First-principles data

Q: What does DFT (r2SCAN) give for defect complex V_O + 2 F near the heterointerface of an amorphous Al2O3 film on amorphous InGaZn4O7 (5.2 Å into the amorphous Al2O3 from interface 1) (remark: one site in one model; shallow levels aren't counted; includes a wider rearrangement of the stack)?
A: The stable charge across the gap of amorphous InGaZn4O7 is 0.00 e.

Q: What does r2SCAN+rVV10 give for a free-standing ZrO2 slab (parent phase: monoclinic P21/c, orientation: (011), cation layers: 8) (with 1 × (3 O replaced by 2 N) on each face per 38 Å² cell) (remark: not checked against measurements)?
A: The spacing between cation layers 1 and 2 (counted from the surface, mean of both faces) is 1.369 Å, the spacing between cation layers 2 and 3 (counted from the surface, mean of both faces) is 2.183 Å, the spacing between cation layers 3 and 4 (counted from the surface, mean of both faces) is 1.551 Å and the spacing between cation layers 4 and 5 (counted from the surface, mean of both faces) is 2.155 Å.

Task: estimate the scalar-relativistic Hartree-Fock result for a two-atom system of uncharged As and Kr in free space (lowest electronic state found, classical scattering by the repulsive part of the potential, by centre-of-mass energy) (remark: not checked against measurements).
Answer: momentum-transfer cross section (at 100 eV) 4.53 Å², momentum-transfer cross section (at 300 eV) 2.68 Å², momentum-transfer cross section (at 1000 eV) 1.43 Å² and momentum-transfer cross section (at 3000 eV) 0.751 Å²

Q: What does PBEsol on r2SCAN geometries give for Mo replacing Ti (Mo_Ti) in RuTi (Pm-3m) (rich limits set by the pure elements or spontaneous vacancies, ignoring other compounds) (remark: not checked against measurements)?
A: The solution energy (Ru-rich, Mo from bulk Mo) is 0.45 eV and the solution energy (Ti-rich, Mo from bulk Mo) is 1.96 eV.

Task: estimate the transition-state theory on rev-vdW-DF2//r2SCAN+rVV10 result for the reaction N-H* + Hf(OtBu)4 → N-Hf(OtBu)3* + tBuOH (Hf(OtBu)4 = tetrakis(tert-butoxo)hafnium) at a full inhibitor layer of acetic acid (bound by AcOH + NH2* → C2H3O2* + NH3; 4.3 per nm²) on amorphous Si3N4 with surface densities of 4.3 NH2 and 4.3 NH per nm² (1.16 nm² cell, gas at 10 Pa) (remark: not checked against measurements; crowded by its periodic images; from a constrained structure, not a true saddle; its edge-sharing tetrahedra may be unusually reactive; one patch of a glass that a learned potential made; the slab has a lower form; with estimated vibrations).
Answer: Arrhenius activation energy of the reaction from the adsorbed state (250 °C) 2.64 eV and log10 of the rate constant of the reaction from the adsorbed state in s⁻¹ (250 °C) -15.4

Task: estimate the PBEsol ΔSCF on r2SCAN+rVV10 geometries result for a Mo atom (bonded to 10 C, and to 3 Mo of the surface) of intact adsorbed Mo(C6H6)2 on clean Mo(110) (coverage 0.89 per nm²) (remark: not checked against measurements; partly dissociated, with a bond stretched by over 18%; at best metastable, as a reacted form is lower; less sure for a transition metal in a compound).
Answer: core-level Mo 3d5/2 binding-energy shift (relative to Mo bonded to 12 C in gaseous Mo(C6H6)2, after adding the adsorbate-free surface's work function) 0.18 eV

Q: What does r2SCAN with HSE06 band edges give for H in an interstitial position (H_i) in YAl3N4 (Cm) (an ordered alloy, with the pure elements as reservoirs) (remark: a lower state may be missing; not checked against measurements)?
A: The formation energy with Fermi level in mid gap is -0.60 eV and the most stable charge with Fermi level in mid gap is 1 e.

Task: estimate the RPBE ΔSCF on r2SCAN+rVV10 geometries result for a Cl atom (in Cl2MoO; bonded to Mo, and to W of the surface) of the adsorbed product of the step MoO2Cl2 → MoOCl2* + O* on clean W(110) (coverage 0.88 per nm²) (remark: its lab check passed, but had no case like this; the product may have lower forms).
Answer: core-level Cl 2p3/2 binding energy (from the Fermi level, calibrated to one measured line) 198.68 eV

Task: estimate the DFT (LDA) result for wurtzite AlN with Mg on 6.25% of the cation sites and compensating vacancies on 2.08% of the N sites (stress-free, one quasi-random Al45Mg3N47 cell).
Answer: static permittivity perpendicular to c (at fixed strain) 8.24 and static permittivity along c (at fixed strain) 9.80

Task: estimate the optB88-vdW//rev-vdW-DF2 result for COH* dissociation into OH* and C* on Ru(10-15) (remark: the same calculation in rev-vdW-DF2 missed its lab check).
Answer: activation barrier from the adsorbed reactant 0.34 eV

Q: What does LAK on r2SCAN geometries give for an In atom (bonded to 5 O at 2.05 to 2.29 Å) in amorphous In-Ga-Zn-O (In:Ga:Zn = 10:1:1) (defect-free, quenched sample 1) (remark: such values missed their lab check, which had only other elements; a learned potential made the glass)?
A: The quadrupole coupling C_Q of ¹¹⁵In is 189 MHz.

Q: What does HSE06 (partly with r2SCAN force constants) + T-matrix and Boltzmann transport give for Cl on O's site in bixbyite In2O3 (Ia-3) (charge +1, no free-carrier scattering, 1e20 defects/cm³) (remark: the same calculation in r2SCAN missed its lab check on dopants that give free carriers; the defect's scattering is probably a little low)?
A: The mean phonon-defect scattering rate from the force-constant change alone (0.5 THz) is 0.018 ns⁻¹, the mean phonon-defect scattering rate from the force-constant change alone (1 THz) is 0.29 ns⁻¹, the mean phonon-defect scattering rate from the force-constant change alone (1.5 THz) is 1.7 ns⁻¹, the mean phonon-defect scattering rate from the force-constant change alone (2 THz) is 8.3 ns⁻¹, the mean phonon-defect scattering rate from the force-constant change alone (3 THz) is 48 ns⁻¹ and the mean phonon-defect scattering rate from the force-constant change alone (4 THz) is 44 ns⁻¹.

Q: What does PBEsol on rescaled r2SCAN geometries give for a free-standing 0.41 nm diameter [110] nanowire of TaP (I41md) (4 atoms per repeat, as Ta2P2) (remark: not checked against measurements)?
A: The excess energy over the bulk crystal (0 K) is 2.218 eV/atom and the excess energy per nominal surface area (0 K) is 2.36 J/m².

Q: What does DFT (r2SCAN) give for Ru-for-Mo substitution at the (112)[1-10] symmetric tilt grain boundary in MoSi2 with the C11b structure (substituting on the most compressed Mo site, one solute atom per 0.82 nm²) (remark: not checked against measurements)?
A: The segregation energy from a substitutional site in bulk MoSi2 (negative if bound) is -0.44 eV.

Task: estimate the hybrid DFT (HSE06) result for substrate-free 1L 2H-MoS2 containing an intralayer Mo interstitial (remark: the same atoms are lower as another defect; not checked against measurements).
Answer: formation energy when neutral (from bcc Mo) 4.43 eV, formation energy when neutral (Mo-rich) 4.43 eV and formation energy when neutral (S-rich) 7.35 eV

Task: estimate the PBEsol ΔSCF on r2SCAN+rVV10 geometries result for an O atom (bonded to C and Si) of intact adsorbed Si(OEt)4 on clean Rh(111) (coverage 1.01 per nm²) (remark: not checked against measurements; the hole is probably overscreened in this small cell; a charge-transfer final state, so the main line may lie higher).
Answer: core-level O 1s binding-energy shift (relative to O bonded to C and Si in gaseous Si(OEt)4, after adding the adsorbate-free surface's work function) 1.00 eV